pristine Al(111), C atom (in C5H5; bonded to H and 2 C, and to Al of the surface) of the adsorbed product of the step RuCp2 → Ru(C5H5)* + C5H5*, adsorbed at an areal density of 0.91/nm² by r2SCAN on r2SCAN+rVV10 geometries (remark: the product may have lower forms) -> C Bader charge (ground state) -0.30 e, Q_Bader of C (final state, incl. core-hole charge) -1.36 e, adsorbate Bader electron gain in the core-hole state (overstates charge transfer) 0.56
hydroxylated α-Al2O3(0001) surface with 15.3 bridging OH groups per nm², C atom (bonded to 2 H, O and C; C-O 1.40 Å, C-C 1.52 Å) of intact adsorbed Ti(OEt)4, adsorbed at an areal density of 0.73/nm² by r2SCAN on r2SCAN+rVV10 geometries -> C Bader charge (ground state) 0.56 e, Q_Bader of C (final state, incl. core-hole charge) -0.53 e, adsorbate Bader electron gain in the core-hole state (overstates charge transfer) 0.12
bare TiN(100), C atom (in C2H5Zn; bonded to 3 H and C) of the adsorbed product of the step ZnEt2 → ZnEt* + Et*, coverage 0.86 per nm² by r2SCAN on r2SCAN+rVV10 geometries (remark: the product may have lower forms) -> C Bader charge (ground state) 0.08 e, Q_Bader of C (final state, incl. core-hole charge) -1.06 e, adsorbate Bader electron gain in the core-hole state (overstates charge transfer) 0.57
hydroxylated α-cristobalite SiO2(101) (single silanols, 4.9 OH/nm²), C atom (in a molecule with no bond to the surface; bonded to 3 H and C; one of 4 alike) of intact adsorbed Pd(acac)2, adsorbed at an areal density of 0.61/nm² by r2SCAN on r2SCAN+rVV10 geometries -> C Bader charge (ground state) -0.04 e, Q_Bader of C (final state, incl. core-hole charge) -1.13 e, adsorbate Bader electron gain in the core-hole state (overstates charge transfer) 0.05, highest minus lowest initial-state C 1s core-level shift (CLS) among like atoms 0.09 eV